Calculated properties

r2SCAN+rVV10 run on Sn₄Te₅ (P-3m1, #164), (01-11) slab, outermost layer half a layer of Te, subsurface Te and Sn finished: E_surf = 0.44 J m⁻²
r2SCAN+rVV10 run on C12H12F4O8Zn (P-1), (01-1) surface, ending in half a plane of H over H finished: E_surf = 0.11 J m⁻²
r²SCAN run on rock-salt BaO (Fm-3m), (110) surface, ending in BaO over BaO finished: E_surf = 0.84 J m⁻²
r²SCAN run on V₈Mn (I4/mmm, #139), (110) slab, outermost layer 3 V, subsurface V₂Mn finished: E_surf = 2.67 J m⁻²
r²SCAN run on double perovskite barium magnesium rhenium oxide, (111) slab, outermost layer half a layer of Mg, subsurface BaO₃ finished: E_surf = 1.15 J m⁻²
r²SCAN run on Ga3AlO6 (P-1), (001) surface, ending in 2 O over GaAl finished: E_surf = 1.49 J m⁻²
r2SCAN+rVV10 run on chalcopyrite CdSnSb₂, (001) slab, outermost layer half a layer of Sb, subsurface CdSn finished: E_surf = 0.64 J m⁻²
r²SCAN run on Re₂N (P6₃/mmc, #194), (10-10) slab, outermost layer Re₂N, subsurface Re₂N finished: E_surf = 2.99 J m⁻²
r²SCAN run on CaBiO₃ (P2₁/c, #14), (010) slab, outermost layer O, subsurface O and CaO finished: E_surf = 0.76 J m⁻²
r2SCAN+rVV10 run on BaB₂S₄ (R-3c, #167), (10-14) slab, outermost layer S, subsurface Ba finished: E_surf = 0.43 J m⁻²
r²SCAN run on SrSiS₃ (C2/m, #12), (100) slab, outermost layer Sr, subsurface 2 S finished: E_surf = 0.28 J m⁻²
r²SCAN run on CaV₂O₆·4H₂O (P-1, #2), (001) slab, outermost layer H, subsurface H and O finished: E_surf = 0.34 J m⁻²
r2SCAN+rVV10 run on KPrSiS₄ (P2₁, #4), (001) slab, outermost layer K, subsurface S finished: E_surf = 0.26 J m⁻²
r2SCAN+U run on PbNiF₆ (R-3, #148), (0001) slab, outermost layer half a layer of Ni, subsurface 3 F finished: E_surf = 0.52 J m⁻²
r²SCAN run on LiSr2Si3 (Fddd), (010) surface, ending in Li (out of LiSi2) over Si, 2 Si (out of LiSi2), 4 Sr, LiSi2, Si, Si, LiSi2 and 4 Sr finished: E_surf = 0.94 J m⁻²
r²SCAN run on SrB2O4 (Pbcn), (001) surface, ending in O over B finished: E_surf = 0.38 J m⁻²
r²SCAN run on Fe5Ni7 (C2/m), (31-2) surface, ending in Fe5Ni7 over Fe5Ni7 finished: E_surf = 2.23 J m⁻²
r²SCAN run on Y₂AuAl₆Si₄ (R-3m, #166), (10-14) slab, outermost layer Si, subsurface YAl₂ finished: E_surf = 1.08 J m⁻²
r²SCAN run on MgZn₃O₄ (Pmn2₁, #31), (010) slab, outermost layer Zn₂O₂, subsurface MgZnO₂ finished: E_surf = 1.15 J m⁻²
r²SCAN run on TaNiB (Cmcm, #63), (110) slab, outermost layer Ta, subsurface Ni finished: E_surf = 3.87 J m⁻²
r²SCAN run on CsTaB2O6 (Pmn21), (100) surface, ending in O over O and B finished: E_surf = 1.21 J m⁻²
r2SCAN+U run on double perovskite Ca₂FeOsO₆, (010) slab, outermost layer half a layer of O, subsurface half a layer of O, Ca, O, FeOs, O, Ca, 2 O, 2 O and Ca finished: E_surf = 1.34 J m⁻²
r²SCAN run on Sr₂Ag₂Sn (C2/c, #15), (31-1) slab, outermost layer Ag, subsurface Ag and Sr finished: E_surf = 0.65 J m⁻²
r²SCAN run on Heusler Ru₂FeSi, (110) slab, outermost layer Ru₂FeSi, subsurface Ru₂FeSi finished: E_surf = 2.49 J m⁻²